{"formula": "ordered In0.25Ga0.75P", "sg": "No. 156", "case": "-3.6% biaxial strain in the (10-10) plane", "xc": "r2SCAN+D3(BJ)", "remark": "doubtful", "mean electronic relative permittivity": 9.140, "long-wavelength refractive index (mean over directions)": 3.023}
{"formula": "wurtzite-kesterite ZnAg2SiS4", "xc": "GGA-PBEsol", "mean electronic relative permittivity": 6.815, "long-wavelength refractive index (mean over directions)": 2.611}
{"formula": "AuLa2LiO2Se2", "sg": "No. 115", "case": "+2.4% biaxial strain in the (001) plane", "xc": "GGA-PBEsol", "remark": "doubtful", "mean electronic relative permittivity": 7.990, "long-wavelength refractive index (mean over directions)": 2.827}
{"formula": "BaSnF6", "sg": "Fm-3m", "case": "+1.6% biaxial strain in the (001) plane", "xc": "PBEsol+D3(BJ)", "mean electronic relative permittivity": 1.819, "long-wavelength refractive index (mean over directions)": 1.349, "birefringence (extraordinary less ordinary index)": 0.004}
{"formula": "AuCaO2", "sg": "No. 12", "xc": "GGA-PBEsol", "mean electronic relative permittivity": 7.962, "long-wavelength refractive index (mean over directions)": 2.822}
{"formula": "CaGeF6", "sg": "No. 148", "xc": "DFT-LDA", "mean electronic relative permittivity": 2.066, "long-wavelength refractive index (mean over directions)": 1.438, "birefringence (extraordinary less ordinary index)": 0.009}
{"formula": "Mg2CdZn3Te6", "sg": "P3m1", "case": "+0.8% biaxial strain in the (0001) plane", "xc": "GGA-PBEsol", "remark": "doubtful", "mean electronic relative permittivity": 7.795, "long-wavelength refractive index (mean over directions)": 2.792}
{"formula": "Ca4ClF7", "sg": "No. 6", "xc": "r²SCAN", "mean electronic relative permittivity": 2.295, "long-wavelength refractive index (mean over directions)": 1.515}
{"formula": "TlRb2PO4", "sg": "No. 121", "xc": "HLE16", "mean electronic relative permittivity": 2.466, "long-wavelength refractive index (mean over directions)": 1.571, "birefringence (extraordinary less ordinary index)": 0.101}
{"formula": "Rb2Ca2SbBi", "sg": "No. 99", "case": "+3% uniaxial strain along [100], other dimensions held", "xc": "GGA-PBEsol", "remark": "doubtful", "mean electronic relative permittivity": 6.677, "long-wavelength refractive index (mean over directions)": 2.584}
{"formula": "HfIn2MgO6", "sg": "No. 146", "xc": "r²SCAN", "mean electronic relative permittivity": 4.061, "long-wavelength refractive index (mean over directions)": 2.015, "birefringence (extraordinary less ordinary index)": -0.060}
{"formula": "NbMg3SbO8", "sg": "No. 160", "xc": "r²SCAN", "mean electronic relative permittivity": 3.394, "long-wavelength refractive index (mean over directions)": 1.842}